First-principles data

Task: estimate the PBE+D3(BJ) result for demicheleite-(Cl) (bismuth thiochloride) (pressure: 3 GPa).
Answer: harmonic mean of the directional hole effective masses 0.580 m_e

Q: What does r²SCAN give for YSc₂Ga₂N₅ (R3̄m)?
A: The harmonic mean of the directional hole effective masses is 0.658 m_e.

Q: What does PBEsol give for Al₇Te₁₀ (R32)?
A: The harmonic mean of the directional hole effective masses is 2.551 m_e.

Task: estimate the revPBE result for Ba3SnS5 (I4/mcm) (+3% biaxial strain in the (001) plane).
Answer: harmonic mean of the directional hole effective masses 0.769 m_e